Computed values

compound & case & method & remark & result \\
\hline
clean Ru(0001) & reaction phenol → C6H5O* + H* (by C-H scission), 1.01 nm² cell & RPBE//r2SCAN+rVV10 & not checked against measurements & reaction energy before product desorption, relative to the separated reactants -0.15 eV \\
loss of one H atom from adsorbed CH3C to the Ni/Si-terminated NiSi(111) surface, leaving CH2C* and H* & - & RPBE//rev-vdW-DF2 & not checked against measurements & reaction energy E_rxn, non-interacting separate adsorbates -0.15 eV \\
α-cristobalite SiO2(101) with 4.9 Q3 silanols (single Si-OH) per nm² & reaction O-AlMe(OiPr)* → O-AlHMe* + Me2C=O (β-hydride elimination; following O-H* + AlMe2(OiPr) → O-AlMe(OiPr)* + CH4; the grafted Al is bonded to one O and one OH of the surface), 1.63 nm² cell & RPBE//r2SCAN+rVV10 & not checked against measurements & ΔE_rxn (separated products) 1.79 eV; best-site reaction energy, products separated 1.65 eV; ΔEr to the adsorbed product state, prior to desorption 1.54 eV; product desorption energy 0.25 eV \\
otherwise adsorbate-free Al0.25Ga0.75N(10-10) surface & reaction Mg(C5H5)2(g) + NH2* → NH(MgC5H5)* + C5H6(g) (exchange with a surface group; the two bonds swap partners) at a surface Ga atom, a neighbouring N bears H, 1.29 nm² cell & RPBE//r2SCAN+rVV10 & not checked against measurements; one random arrangement of the alloy & E(separated products) − E(separated reactants) -0.94 eV; E_rxn with the gaseous product still adsorbed, relative to the separated reactants -0.70 eV; product desorption energy -0.24 eV \\
reaction Ni(Cp)* → Ni* + (Cp)* on Al/Ni-terminated NiAl(110) & - & RPBE//rev-vdW-DF2 & this method puts whole depositions too far uphill & reaction energy E_rxn, non-interacting separate adsorbates 1.80 eV \\
clean W(110) & reaction Mo(CO)6 → Mo(CO)5* + CO* at a full inhibitor layer of aniline (bound by aniline → C6H6N* + ½ H2; 2.0 per nm²), less one molecule per cell,, 1.48 nm² cell & r2SCAN+rVV10 & not checked against measurements; other bonds change too & reaction energy before product desorption, relative to the separated reactants -6.35 eV \\
Co(0001) bearing 1.2 terrace I per nm² & etch step *CoI + *I → CoI2(g) (the Co is an adatom, and takes I from the terrace), 0.84 nm² cell & rev-vdW-DF2//r2SCAN+rVV10 & not checked against measurements; the open-shell product is less sure & ΔE_rxn (to separated products) 4.03 eV; E_des of the gaseous product 3.99 eV; ΔE_des of the volatile product from its most stable adsorbed configuration located 4.15 eV \\
β-phase Si3N4(0001) covered by 6.0 OH and 6.0 NH per nm² & reaction O-H* + Ru(tmm)(CO)3 → O-Ru(CO)3(tmm·H)* (Ru(tmm)(CO)3 = tricarbonyl(trimethylenemethane)ruthenium), 1.50 nm² cell & optB88-vdW//r2SCAN+rVV10 & not checked against measurements; the slab has a lower form & reaction energy before product desorption, relative to the separated reactants -0.71 eV \\
vitreous ZrO2 & reaction Zr-O + NH3 → Zr-NH2 + H-O of one molecule with one Zr-O bond, at one 2.05 Å bond picked as typical, with the attacked Zr bonded to 7 O, and the leaving O to 3 Zr at angles of 98° and 140° to the bond & PBE0-D3(BJ) on r2SCAN+rVV10 geometries & the same calculation in r2SCAN+rVV10 missed its lab check on reaction energies; a learned potential made the glass; other bonds change too; the search is unsure in glasses with a metal; the attacked bond doesn't fully break; includes a lasting rearrangement of the glass & reaction energy ΔE referenced to the isolated molecule and the bare glass, negative if favorable 1.64 eV \\
(110) face of silicon capped with hydrogen atoms & reaction H* + H* → H2(g) (recombinative desorption) at two bonded surface atoms (Ge-H and Ge-H), 1.25 nm² cell & r2SCAN+rVV10 & not checked against measurements; other bonds change too; the surface rearranged as it relaxed & ΔE_rxn (separated products) 1.53 eV; ΔEr to the adsorbed product state, prior to desorption 1.48 eV; product desorption energy 0.05 eV \\
elementary step CH2CHCH2* + O* → CH2CCH2* + OH* on Ir(211) & - & optB88-vdW//rev-vdW-DF2 & not checked against measurements & reaction energy E_rxn, non-interacting separate adsorbates 0.46 eV \\
clean Si(001)-(2×1) apart from the reaction site & reaction H* + H* → H2(g) (recombinative desorption) at the two atoms of one dimer (Si-H and Si-H), 2.36 nm² cell & RPBE//r2SCAN+rVV10 & not checked against measurements & ΔE_rxn (separated products) 1.68 eV; ΔEr to the adsorbed product state, prior to desorption 1.70 eV; product desorption energy -0.03 eV \\
vitreous Hf2Si2O5N2 & reaction Hf-N + HF → Hf-F + H-N of one molecule with one Hf-N bond, at one 2.09 Å bond picked for a low transition state, with the attacked Hf bonded to 3 O and 3 N, and the leaving N to 1 Si and 2 Hf at angles of 111° and 122° to the bond & r2SCAN+rVV10 & this method missed its lab check on reaction energies; a learned potential made the glass; other bonds change too; the search is unsure in glasses with a metal; the molecule falls apart with no barrier; the attacked bond doesn't fully break & reaction energy ΔE referenced to the isolated molecule and the bare glass, negative if favorable -1.85 eV \\
reaction Ti(N(CH3)2)3(Cp)* + H* → Ti(N(CH3)2)2(Cp)* + HN(CH3)2* on Al-terminated γ-TiAl(110) & - & RPBE//rev-vdW-DF2 & this method puts whole depositions too far uphill & reaction energy E_rxn, non-interacting separate adsorbates -0.97 eV \\
amorphous SiBCN with 8% H (modelled as Si28B24N54C8H10) & reaction Si-C + NH3 → Si-NH2 + H-C of one molecule with one Si-C bond, at one 1.88 Å bond picked as typical, with the attacked Si bonded to 3 N and 1 C, and the leaving C to 1 B and 3 Si at angles of 77°, 99° and 115° to the bond & PBE0-D3(BJ) on r2SCAN+rVV10 geometries & the same calculation in r2SCAN+rVV10 missed its lab check on reaction energies; the glass is a bond-switching model; this glass's gap and easiest reactions may be those of defects; counted from a lower form of the glass & reaction energy ΔE referenced to the isolated molecule and the bare glass, negative if favorable 0.15 eV \\
step H2* + Cl* → HCl* + H* on the (111) facet of Cu & - & rev-vdW-DF2 & not checked against measurements & reaction energy E_rxn, non-interacting separate adsorbates 0.75 eV \\
conversion of cyclic SiSiSi to open-chain SiSiSi (both adsorbed) on Rh(111) & - & optB88-vdW//rev-vdW-DF2 & not checked against measurements; an adsorbate's atoms are at most weakly bonded to each other & reaction energy E_rxn, non-interacting separate adsorbates 0.04 eV \\
amorphous HfO2 with 6.7 OH per nm², carrying the product of MoOCl4 → MoOCl3* + Cl* & reaction MoOCl3* + H2 → MoHOCl2* + HCl, 1.19 nm² cell & ωB97M-V//r2SCAN+rVV10 & not checked against measurements; one patch of a glass that a learned potential made; other bonds change too; the precursor's own reaction is doubtful; the reference surface relaxed to a lower form & reaction energy before product desorption, relative to the separated reactants 0.51 eV; E(separated products) − E(separated reactants) 0.78 eV; by-product desorption energy 0.27 eV \\
the reaction SiBr2Cl* → SiBr2* + Cl* on Si-terminated Mo3Si(110) & - & rev-vdW-DF2 & not checked against measurements & reaction energy E_rxn, non-interacting separate adsorbates 0.18 eV \\
dissociation step Zn(C5H7O2)* → Zn* + C5H7O2* (C5H7O2 = acetylacetonate) on Ni(111) & acac: acetylacetonate & RPBE//rev-vdW-DF2 & this method puts whole depositions too far uphill & reaction energy E_rxn, non-interacting separate adsorbates 1.12 eV \\
pristine (100) surface of TiN & reaction MoF6 → MoF5* + F*, 1.16 nm² cell & RPBE//r2SCAN+rVV10 & not checked against measurements; the path was followed in a higher electronic state & reaction energy before product desorption, relative to the separated reactants -4.51 eV \\
reaction Pt(MeCp)(CH3)* → Pt(CH3)* + (MeCp)* on Pt(111) & - & rev-vdW-DF2 & this method puts whole depositions too far uphill & reaction energy E_rxn, non-interacting separate adsorbates -0.12 eV \\
bond cleavage in adsorbed SiH2N(C(CH3)(NCH(CH3)2))(CH(CH3)2) yielding the adsorbates SiHN(C(CH3)(NCH(CH3)2))(CH(CH3)2) and H on CoSi(100) with mixed Co/Si termination & - & r2SCAN+rVV10//rev-vdW-DF2 & not checked against measurements; the slab's lower magnetic state isn't used & reaction energy E_rxn, non-interacting separate adsorbates 0.07 eV \\
Re(0001) with 3.8 Cl per nm² on its terrace & etch step *ReO3 + *Cl → ReO3Cl(g) (the Re is an adatom, and takes Cl from the terrace), 1.05 nm² cell & RPBE//r2SCAN+rVV10 & not checked against measurements; other bonds change too & ΔE_rxn (to separated products) 2.17 eV; reaction energy with the products still adsorbed 0.29 eV; E_des of the gaseous product 1.88 eV; ΔE_des of the volatile product from its most stable adsorbed configuration located 1.51 eV \\